Calculated properties

Q: What does r2SCAN on r2SCAN+rVV10 geometries give for a surface Ga atom (bonded to 3 O, and to O of the adsorbate; level with the adsorbate-free surface's top heavy atom) beside the adsorbed product of the step H2O → OH* + H* (H2O dissociates at a bond to H) on bare (010) β-Ga<sub>2</sub>O<sub>3</sub> (adsorbed at a surface density of 0.73 × 10¹⁴ per cm²) (remark: the surface is metastable, as it has a lower form; the product may have lower forms)?
A: The Bader charge of Ga (ground state) is 1.88 e and the Bader charge of Ga (with the core hole, counting its charge) is 2.27 e.

Task: estimate the r2SCAN meta-GGA result for a gallium–hydrogen defect pair (Ga<sub>As</sub>–H<sub>i</sub>) in zinc-blende gallium arsenide (charge -1, atom: Ga with 1 H at 1.67 Å and 4 Ga at 2.35 to 3.00 Å, part of the defect).
Answer: Bader charge of Ga (ground state) 0.12 e and change in the Bader charge of Ga (from the perfect crystal) -0.55 e